Calculated properties

| formula | space group | system | functional | remark | result | experimental value |
|---|---|---|---|---|---|---|
| zinc metagermanate | Ibam, #72 | - | MACE-MPA-0 (machine-learned potential) | - | atomic volume 14.6 Å^3/atom | - |
| CdHgSe2 | P3m1, #156 | - | DFT (PBEsol) | - | length of lattice vector a 4.329 angstrom; c 7.062 angstrom | - |
| GeBiSbTe4 | - | As_Te defect (next to 3 Bi and 3 Sb) in a sheet, x_As = 25% | DFT (PBE) | - | length of lattice vector a 4.173 angstrom; distance between the outermost atomic planes 10.80 angstrom; average bond length at the dopant site (6 nearest neighbors) 2.983 angstrom; relative variation of the area per atom -5.745 % | - |
| heazlewoodite (nickel subsulfide) | - | - | MACE-MPA-0 (machine-learned potential) | - | enthalpy of formation -0.36 eV per atom | formation enthalpy -47.7 kcal/mol (298 K) |
| PdIr3Co6 | Pm | - | DFT (PBEsol) | - | magnetic moment per atom 1.07 μB per atom | - |
| NiAl7 | P-6m2, #187 | - | DFT (PBEsol) | - | atomic volume 15.3 Å^3/atom | - |
| Cd2Zn3S4Te | R3m, #160 | (11-20) surface plane, 6.1 Å thick | DFT (PBE) | - | average nearest-neighbor distance ⟨dNN⟩ 2.391 angstrom; z_max − z_min of the slab's atomic positions 5.155 angstrom; minimum atomic pair distance r_min 2.278 angstrom | - |
| OsGa3 | P42/mnm, #136 | (001) surface plane, 6.7 Å thick | DFT (PBEsol) | - | electron work function 4.54 eV | - |
| antifluorite diiridium phosphide | - | - | rSCAN | - | electronic density of states near the Fermi level (within about 0.4 eV) 0.303 states/eV per atom | - |
| L12 PdCu3 | - | - | WC | - | calculated band-gap energy 0.00 eV | PdCu3 (Fm-3m): band gap 0 eV (a metal, no gap) |
| TiPtSi2 | - | (010) film, about 9 Å thick (on the ordered crystal's own axes), with Ge for the outermost Si | DFT (PBE) | - | average nearest-neighbor distance ⟨dNN⟩ 2.436 angstrom; distance between the outermost atomic planes 9.267 angstrom; dNN between a substituted site and the rest of the film 2.620 angstrom | - |
| GeSi2N4 | I-42d, #122 | Li_i× defect, supercell of 28 atoms | DFT (PBE) | - | largest displacement of a host atom 0.200 angstrom | - |
| PdNi | C2/m | (100) surface, 17.1 Å film | DFT (PBEsol) | - | magnetic moment per atom 0.54 μB per atom | - |
| Ti2CSi | Pmc21 | - | PET-OMat-S (machine-learned potential) | without LO-TO splitting | highest-frequency Γ mode without LO–TO splitting 509 1/cm | - |
| MgMn3Te4 | P-4m2 | neutral Mn vacancy (site 1 of 2), 32-atom cell | B3LYP | - | calculated maximum bandgap in the neighbourhood of the Fermi energy 1.678 eV; calculated E_LUMO − E_HOMO 0.898 eV; net spin magnetic moment per cell 3 μ_B; largest local magnetic moment (spin contribution) 4.299 μ_B | - |
| Fe5Ni2 | C2/m, #12 | (100) surface plane, 4.1 Å thick | DFT (PBE) | - | electron work function 4.27 eV | - |